Simulation summary

Q: What does r²SCAN+rVV10 give for a silicon dangling bond backed by two Si and one Ge near the interface of SiO2 on Si0.75Ge0.25(110) biaxially strained to Si (0.8 Å into the Si0.75Ge0.25 from interface 2, total charge 0, reaction: Si• + H2 → Si-H + H) (remark: one path at one site in one model; the released atom ends up bonded, not free; the same calculation in HSE06 missed its lab check)?
A: The forward barrier is 0.97 eV, the reverse barrier is 0.31 eV and the reaction energy (final less initial state) is 0.66 eV.

Q: What does r²SCAN+rVV10 give for NaCl-type AlN with Sc substituting 50% of the cations (0 GPa, Al24Sc24N48 quasirandom supercell, single configuration)?
A: The effective coordination number of Al is 5.8, the mean bond length of Al is 2.093 Å, the effective coordination number of Sc is 5.9, the mean bond length of Sc is 2.182 Å, the effective coordination number of N is 5.8 and the mean bond length of N is 2.133 Å.